According to r2SCAN+rVV10, anti-Ruddlesden–Popper Ba4As2O [I4/mmm] has an E_form of -1.8 eV atom⁻¹.